Within DFT (r2SCAN), Ce2 Rh15 Si7 (Pm-3m) is found to have a shear modulus of elasticity of 65.5 GPa, a Young's modulus of 179 GPa, a lateral contraction ratio ν of 0.37, a volumetric mass density of 9.71 g/cm³, a modulus of hydrostatic compression of 222 GPa and a Ranganathan–Ostoja-Starzewski anisotropy index of 0.04. hydroboracite (CaMgB6O8(OH)6·3H2O) was studied in DFT (r2SCAN), where its shear modulus of elasticity equals 29.1 GPa, its Young's modulus equals 72.8 GPa, its lateral contraction ratio ν equals 0.25, its volumetric mass density equals 2.19 g/cm³, its modulus of hydrostatic compression equals 46.4 GPa and its Ranganathan–Ostoja-Starzewski anisotropy index equals 1.0. When it is measured, the density is 2.17 g/cm³ (hydroboracite, calculated from X-ray cell). BaNb(PO4)2 (C2/m) was studied in DFT (r2SCAN), where its shear modulus of elasticity equals 33.9 GPa, its Young's modulus equals 86.4 GPa, its lateral contraction ratio ν equals 0.27, its volumetric mass density equals 3.97 g/cm³, its modulus of hydrostatic compression equals 55.0 GPa and its Ranganathan–Ostoja-Starzewski anisotropy index equals 0.99. Within DFT (r2SCAN), Hf2 Ru3 Ti1 (P4/mmm) is found to have a shear modulus of elasticity of 108 GPa, a Young's modulus of 277 GPa, a lateral contraction ratio ν of 0.28, a volumetric mass density of 12.2 g/cm³, a modulus of hydrostatic compression of 214 GPa and a Ranganathan–Ostoja-Starzewski anisotropy index of 0.40. Within DFT (r2SCAN), Ag1 Au1 In1 Ti1 (I-4m2) is found to have a shear modulus of elasticity of 30.6 GPa, a Young's modulus of 84.5 GPa, a lateral contraction ratio ν of 0.38, a volumetric mass density of 10.7 g/cm³, a modulus of hydrostatic compression of 118 GPa and a Ranganathan–Ostoja-Starzewski anisotropy index of 7.7. C4H6AgN3O3S (P-1) was studied in r2SCAN+rVV10, where its shear modulus of elasticity equals 9.3 GPa, its Young's modulus equals 24.2 GPa, its lateral contraction ratio ν equals 0.30, its volumetric mass density equals 2.51 g/cm³, its modulus of hydrostatic compression equals 17.1 GPa and its Ranganathan–Ostoja-Starzewski anisotropy index equals 2.0. As1 Sc4 Te3 (Cmmm) was studied in DFT (r2SCAN), where its shear modulus of elasticity equals 41.4 GPa, its Young's modulus equals 104 GPa, its lateral contraction ratio ν equals 0.26, its volumetric mass density equals 5.44 g/cm³, its modulus of hydrostatic compression equals 70.7 GPa and its Ranganathan–Ostoja-Starzewski anisotropy index equals 0.73. Fe2 Pd1 Pt1 (P4/mmm) was studied in DFT (r2SCAN), where its shear modulus of elasticity equals 81.0 GPa, its Young's modulus equals 214 GPa, its lateral contraction ratio ν equals 0.32, its volumetric mass density equals 12.4 g/cm³, its modulus of hydrostatic compression equals 199 GPa and its Ranganathan–Ostoja-Starzewski anisotropy index equals 0.90. Cs2 O7 U2 (C2/m) was studied in DFT (r2SCAN), where its shear modulus of elasticity equals 21.4 GPa, its Young's modulus equals 56.6 GPa, its lateral contraction ratio ν equals 0.33, its volumetric mass density equals 6.48 g/cm³, its modulus of hydrostatic compression equals 43.2 GPa and its Ranganathan–Ostoja-Starzewski anisotropy index equals 2.0. Ga3 Ge1 Pt1 Rh1 Sc3 (P-6) was studied in DFT (r2SCAN), where its shear modulus of elasticity equals 54.0 GPa, its Young's modulus equals 141 GPa, its lateral contraction ratio ν equals 0.31, its volumetric mass density equals 7.61 g/cm³, its modulus of hydrostatic compression equals 121 GPa and its Ranganathan–Ostoja-Starzewski anisotropy index equals 0.76. Within DFT (r2SCAN), Nd2O3 (Ia-3) is found to have a shear modulus of elasticity of 52.4 GPa, a Young's modulus of 139 GPa, a lateral contraction ratio ν of 0.33, a volumetric mass density of 6.47 g/cm³, a modulus of hydrostatic compression of 133 GPa and a Ranganathan–Ostoja-Starzewski anisotropy index of 0.16. As measured, it has a density of 6.29 g/cm³ (C, phase obtained by shock compression). As measured, Nd2O3 (A-type hexagonal, P-3m1) has a bulk modulus of 135.6 GPa (298 K, EDXRD). Within DFT (r2SCAN), Ba1 Ga1 Sr3 (C2/m) is found to have a shear modulus of elasticity of 7.1 GPa, a Young's modulus of 18.6 GPa, a lateral contraction ratio ν of 0.30, a volumetric mass density of 3.38 g/cm³, a modulus of hydrostatic compression of 15.4 GPa and a Ranganathan–Ostoja-Starzewski anisotropy index of 3.3.